Simulation summary

Calculations on the etch step (*Ge)(*GeH)(*Si)Si(OH) + HF(g) + HF(g) → (*Ge)(*GeH)SiF(OH) + *SiH + HF(g) (HF breaking the Si-Si back bond, with a second HF as the proton's relay) on OH/H-terminated Si0.5Ge0.5(100) (OH on Si and H on Ge in each dimer, alternating sides of the row) (silicon atom with starting bonds of 1.66 Å to oxygen, 2.36 Å to silicon and 2.40 and 2.47 Å to germanium, losing the 2.36 Å bond, 1.22 nm² simulation cell) with HSE06-D3(BJ)//r2SCAN+rVV10 with a ωB97M-V cluster correction (remark: r2SCAN+rVV10 missed its lab check on barriers; one random arrangement of the alloy) yield a barrier height ΔE‡ above the adsorbed pre-reaction complex of 1.75 eV, a transition-state energy relative to the separated reactants of 0.43 eV and a backward barrier from the surface-bound products of 1.84 eV.
With HSE06-D3(BJ)//r2SCAN+rVV10, we obtain for the reaction PH3(g) → PH2* + H* (dissociative adsorption) at the two atoms of one dimer (bare Si and bare Si) on clean Si(001)-2×1 with a single Sn atom immediately beneath the site (2.36 nm² surface cell) (remark: r2SCAN+rVV10 missed its lab check on barriers; the adsorbed state is at another site) a ΔE‡ (from the adsorbed state) of 0.88 eV.
Calculations on the ligand transfer F* + Ga(CH3)3 → CH3* + GaF(CH3)2, which hands CH3 to a top Zn atom (originally bonded to 4 F and 1 O) on fluorinated wurtzite ZnO(10-10) with 11.9 F/nm² (1.34 nm² surface cell) with RPBE//r2SCAN+rVV10 (remark: r2SCAN+rVV10 missed its lab check on barriers; a higher saddle may lie on the way; a lower path may exist; the barrier may be largely the molecule's release from another site; the surface is metastable, as it has a lower form) yield a barrier height measured from the adsorbed state of 0.23 eV, a transition-state energy relative to the separated reactants of 0.63 eV, a backward barrier from the adsorbed product state of 0.45 eV and a largest cumulative energy rise from any state to a later one on the reaction and desorption pathway of 0.63 eV.
With rev-vdW-DF2//r2SCAN+rVV10, we obtain for the reaction H* + H* → H2(g) (recombinative desorption) at neighbouring atoms of two dimers in one row (Si-H and Si-H) on H-covered Si(001)-2×1, with one As atom as the first atom's partner in its dimer (no H on As, 2.36 nm² cell) (remark: r2SCAN+rVV10 missed its lab check on barriers) a reaction barrier of 2.09 eV, a backward barrier from the adsorbed products of -0.08 eV and a max(Ej − Ei) over all states i and later states j of the reaction path, including the desorbed state of 2.25 eV.
With ωB97M-V//r2SCAN+rVV10, we obtain for the reaction O-H* + Hf(MeCp)2Me2 → O-Hf(MeCp)Me2* + MeCpH (Hf(MeCp)2Me2 = dimethylbis(methylcyclopentadienyl)hafnium) on β-Si3N4(0001) with 6.0 OH and 6.0 NH per nm² (1.50 nm² cell) (remark: r2SCAN+rVV10 missed its lab check on barriers; a lower path may exist; the slab has a lower form) a barrier height measured from the adsorbed state of 1.84 eV and a transition-state energy relative to the separated reactants of 0.95 eV.
Calculations on the reaction O-SiMe3* + AlMe3 → O-AlMe2* + SiMe4 (inhibitor's displacement; following O-H* + SiMe3(NMe2) → O-SiMe3* + HNMe2; the grafted Si is bonded to one O of the surface) on hydroxylated α-cristobalite SiO2(101) with 4.9 single silanols per nm² (1.63 nm² surface cell) with HSE06-D3(BJ)//r2SCAN+rVV10 (remark: not checked against measurements) yield a ΔE‡ (from the adsorbed state) of 2.30 eV, a transition-state energy relative to the separated reactants of 1.07 eV and a backward barrier from the adsorbed products of 2.43 eV.
Calculations on the reaction Cl* + H* → HCl(g) (recombinative desorption) at neighbouring atoms of two dimers in one row (Ge-Cl and Ge-H) on otherwise H-terminated Ge(001)-(2×1) with one B atom as the dimer partner of the first atom (B with no H attached, in-plane cell area 2.56 nm2) with HSE06-D3(BJ)//r2SCAN+rVV10 (remark: r2SCAN+rVV10 missed its lab check on barriers; no saddle was found) yield a reaction barrier of 2.27 eV.
With r2SCAN+rVV10, we obtain for the reaction SnH4(g) → SnH3* + H* (dissociative adsorption) at two neighbouring atoms of a step's edge (bare Si and bare Si) on Si(001)-(2×1):H surface with SB steps of the nonrebonded type, bare only at the reaction site (4.73 nm² surface cell) (remark: this method missed its lab check on barriers; a barrierless path may exist; a spin crossing wasn't calculated; its electronic state is in doubt) a ΔE‡ (from the adsorbed state) of 0.03 eV, a transition-state energy relative to the separated reactants of -0.22 eV, an activation energy for the back reaction of 2.39 eV and an energetic span δE, max(Ej − Ei) with state j after state i of 0.03 eV.
With RPBE//r2SCAN+rVV10, we obtain for the reaction Si3H8(g) → Si2H5* + SiH3* (dissociative adsorption) at the two atoms of one dimer (bare Ge and bare Ge) on otherwise Cl-covered Ge(001)-2×1 (2.56 nm² cell) (remark: r2SCAN+rVV10 missed its lab check on barriers; one fragment hasn't reached its own site) a ΔE‡ (from the adsorbed state) of 0.65 eV, a transition-state energy relative to the separated reactants of 0.90 eV and an energetic span δE, max(Ej − Ei) with state j after state i of 0.90 eV.
Calculations on the reaction [C2H3O2]* + MoO2Cl2 → Cl* + [C2H3O2]MoO2Cl* at a full inhibitor layer of acetic acid (bound by AcOH → C2H3O2* + ½ H2; 7.4 per nm²) on bare W(110) surface (1.48 nm² supercell) with rev-vdW-DF2//r2SCAN+rVV10 (remark: not checked against measurements; an unconfirmed saddle; the adsorbed precursor is ionized, so this holds only at about one per cell) yield a barrier height measured from the adsorbed state of 2.18 eV.
With RPBE//r2SCAN+rVV10, we obtain for the etch step *Al + *OH + HF(g) + HF(g) → *Al-F + HF(g) + H2O(g) (HF turning OH into H2O, with a second HF as the proton's relay) on a-Al2O3 with 7.2 OH/nm² (1.11 nm² surface cell) (remark: not checked against measurements; one patch of a glass that a learned potential made; other bonds change too; the surface is metastable, as it has a lower form) a barrier height measured from the adsorbed state of 0.45 eV.
Calculations on the reaction SiH2Cl2 → SiH2Cl* + Cl* (dissociative adsorption) on bare Mo(110) (1.12 nm² cell) with RPBE//r2SCAN+rVV10 (remark: r2SCAN+rVV10 missed its lab check on barriers; a lower path may exist) yield a ΔE‡ (from the adsorbed state) of 0.02 eV, a transition-state energy relative to the separated reactants of -1.62 eV and an activation energy for the back reaction of 0.88 eV.
With HSE06-D3(BJ)//r2SCAN+rVV10, we obtain for the reaction O-H* + Hf(NO3)4 → O-Hf(NO3)3* + HNO3 on hydroxylated monoclinic ZrO2 (-111) surface with a bridging OH density of 4.5 nm⁻² (1.33 nm² supercell) (remark: r2SCAN+rVV10 missed its lab check on barriers; a higher saddle may lie on the way; a lower path may exist; includes a rearrangement of the surface; the adsorbed molecule has a nearly broken bond; the saddle may be that of another motion) a barrier height measured from the adsorbed state of 1.78 eV.
With r2SCAN+rVV10, we obtain for the reaction InCH3(g) + H* → InH(CH3)* (insertion in a surface bond) at a surface P atom on H-terminated In0.5Ga0.5P(001)-(2×2) (every dimer bearing a single H, lateral cell area of 1.28 nm²) (remark: not checked against measurements; one random arrangement of the alloy) a ΔE‡ (from the adsorbed state) of 0.73 eV, a transition-state energy relative to the separated reactants of -0.16 eV and an activation energy for the back reaction of 1.15 eV.
Calculations on the reaction O-H* + Hf(OiPr)4 → O-Hf(OiPr)3* + iPrOH (first ligand exchange) on hydroxylated monoclinic HfO2(-111), with 2.3 terminal OH and 2.3 bridging OH per nm² (1.31 nm² cell) with ωB97M-V//r2SCAN+rVV10 (remark: r2SCAN+rVV10 missed its lab check on barriers) yield a ΔE‡ (from the adsorbed state) of 0.74 eV, a transition-state energy relative to the separated reactants of -3.64 eV, a backward barrier from the adsorbed products of 0.13 eV and a max(Ej − Ei) over all states i and later states j of the reaction path, including the desorbed state of 0.99 eV.
With rev-vdW-DF2//r2SCAN+rVV10, we obtain for the etch step *RuF4 + *F → RuF5(g) (the Ru is an adatom, and takes F from the terrace) on Ru(0001) whose terrace holds 1.0 F atoms per nm² (1.01 nm² surface cell) (remark: not checked against measurements; its electronic state is in doubt; other bonds change too) an activation energy Ea of 0.83 eV.
With HSE06-D3(BJ)//r2SCAN+rVV10, we obtain for the reaction C3H9OSi* + H* → C3H10OSi at a full inhibitor layer of (dimethylamino)trimethylsilane (bound by SiMe3(NMe2) + H* → SiC3H9* + C2H7N; 2.5 per nm²) on a-Si2N2O with mixed termination (1.7 NH2 + 3.4 OH + 3.4 NH per nm²) (1.18 nm² supercell) (remark: r2SCAN+rVV10 missed its lab check on layers' densities and losses; from a constrained structure, not a true saddle; its edge-sharing tetrahedra may be unusually reactive; one patch of a glass that a learned potential made; the slab has a lower form) an activation energy barrier of 3.75 eV.
With ωB97M-V//r2SCAN+rVV10, we obtain for the ligand transfer F* + AlCl(CH3)2 → CH3* + AlFCl(CH3), which hands CH3 to a top Al atom (originally bonded to 6 F) on 6-fold site of α-AlF3(01-12) (1.92 nm² surface cell) (remark: r2SCAN+rVV10 missed its lab check on barriers; a higher saddle may lie on the way; a lower path may exist; the barrier may be largely the molecule's release from another site; the saddle may be that of another motion) a barrier height measured from the adsorbed state of 1.42 eV, a transition-state energy relative to the separated reactants of -0.75 eV, a backward barrier from the adsorbed product state of 1.93 eV and a largest cumulative energy rise from any state to a later one on the reaction and desorption pathway of 2.79 eV.
Calculations on the reaction Sb (adatom) + As (top layer) → Sb (top layer) + As (adatom) (an adatom's exchange into the top layer) on InAs(110) clean surface (1.57 nm² surface cell) with HSE06-D3(BJ)//r2SCAN+rVV10 (remark: not checked against measurements; a lower path may exist) yield a reaction barrier of 0.90 eV and an activation energy for the back reaction of 0.53 eV.
Calculations on the reaction SiH4(g) → SiH3* + H* (dissociative adsorption; SiH3 goes to the As atom and H to the Al atom) at two bonded surface atoms (bare Al and bare As) on bare (110) face of AlAs (1.36 nm² supercell) with rev-vdW-DF2//r2SCAN+rVV10 (remark: r2SCAN+rVV10 missed its lab check on barriers) yield an intrinsic activation energy (adsorbed state to transition state) of 0.79 eV, a transition-state energy relative to the separated reactants of 0.39 eV, a backward energy barrier of 1.07 eV and an overall barrier height, max(Ej − Ei) over all states i and later states j of 0.79 eV.
Calculations on the reaction B-N + H2O → B-OH + H-N of one molecule with one B-N bond in amorphous SiBCN with 8 at.% H (Si28B24N54C8H10 model) (for the bond with the lowest-lying transition state identified) with r2SCAN+rVV10 (remark: barely checked against measurements; the glass is a bond-switching model; this glass's gap and easiest reactions may be those of defects; probably about 0.2 eV too low, to judge by coupled cluster on molecules; the attacked bond doesn't fully break; includes the molecule's move from another atom, where it may react more easily) yield an energy barrier relative to the most stable pre-reaction complex at the bond of 0.81 eV.
With r2SCAN+rVV10, we obtain for the reaction AsH3(g) → AsH2* + H* (dissociative adsorption) at the two atoms of one dimer (bare Si and bare Si) on clean Si(001)-2×1, with one Sb atom in the nearest like top site that isn't bonded to the site (2.36 nm² cell) (remark: this method missed its lab check on barriers) a ΔE‡ (from the adsorbed state) of 0.54 eV, a transition-state energy relative to the separated reactants of -0.40 eV and an activation energy for the back reaction of 2.17 eV.
With HSE06-D3(BJ)//r2SCAN+rVV10, we obtain for the reaction O-H* + Ru(EtCp)2 → O-Ru(EtCp)* + EtCpH (Ru(EtCp)2 = bis(ethylcyclopentadienyl)ruthenium) on a-InGaZnO4 (6.9 OH/nm²) (1.16 nm² supercell) (remark: r2SCAN+rVV10 missed its lab check on barriers; crowded by its periodic images; one patch of a glass that a learned potential made; the slab has a lower form) a barrier height measured from the adsorbed state of 2.11 eV.
Calculations on the reaction C5H13O3Si* + H2 → C5H14O3Si + H* at a full inhibitor layer of trimethoxy(propyl)silane (bound by Si(nPr)(OMe)3 + H* → SiC5H13O2* + CH4O; 2.0 per nm²) on a-TiO2 (4.1 OH/nm²) (1.46 nm² supercell) with ωB97M-V//r2SCAN+rVV10 (remark: r2SCAN+rVV10 missed its lab check on layers' densities and losses; one patch of a glass that a learned potential made) yield a barrier height measured from the adsorbed state of 1.96 eV, a transition-state energy relative to the separated reactants of 1.82 eV, a reaction energy with the products still adsorbed, referenced to the separated reactants of 1.57 eV, an energy of the separated products relative to the separated reactants of 2.71 eV and a by-product desorption energy of 1.14 eV.